Calculated properties

Calculations on a cubic HfSiO₄(110) slab (F4̄3m, cubic) (5.8 Å thick film) with PET-OMAD-S+D3(BJ) (machine-learned potential) yield a surface energy of 1.6 J m-2.
With r²SCAN, we obtain for a sheet of In2Sb4Se6Te3 an ionization potential of 5.6 eV.
Calculations on an orthorhombic FeSb₂(010) slab (Pnnm, orthorhombic) (16.3 Å thick film) with PBE yield an average distance from each atom to its closest neighbor of 2.566 angstrom, a z_max − z_min of the slab's atomic positions of 15.09 angstrom and a shortest interatomic distance of 2.547 angstrom.
Calculations on trigonal Pt₂Al₃ (P3̄m1, trigonal) with PBE yield a density of states within about 0.4 eV of the Fermi energy of 0.187 states/eV per atom.
With MACE-MPA-0 (machine-learned potential), we obtain for monoclinic Na₂AgAl₃O₆ (C2/m, monoclinic) a volume per atom of 10 Å³/atom.
Calculations on a neutral vacancy on the fluorine sublattice (4-fold site) in neighborite (NaMgF₃) (vs. pure elements, 40 atoms/cell) with SevenNet-l3i5 (machine-learned potential) yield a formation enthalpy of 5.6 eV.
With PBE+D3(BJ), we obtain for HfTiS4 (P-3m1) (remark: doubtful: the gap is so narrow that the bands may be crossed or inverted) a theoretical band gap Eg of 0.1 eV.
Calculations on hexagonal Au₂AgSn₃ (P6̄m2, hexagonal) with MACE-MPA-0 (machine-learned potential) yield a volume per atom of 24 Å³/atom.
With PBEsol, we obtain for B2 NiAl a density of states within about 0.4 eV of the Fermi energy of 0.410 states/eV per atom.
With r²SCAN, we obtain for tetragonal NaLi₂TlTe₃ (P4/mmm, tetragonal) a G_VRH of 9.51 GPa and a VRH Young's modulus of 25.49 GPa.
Calculations on rhombohedral Pt₄BiSb₇ (R3, rhombohedral) with SCAN (remark: doubtful: it includes the strain energy of another functional's geometry) yield a mixing energy relative to PtBi₂ and PtSb₂ in the Pa3̄ structure of 6.502 meV atom⁻¹.
With PET-OMAD-S (machine-learned potential), we obtain for orthorhombic TiPdSi₂ (Pmc2₁, orthorhombic) (remark: without LO-TO splitting) a maximum zone-center phonon frequency (no LO-TO splitting) of 433 cm⁻¹.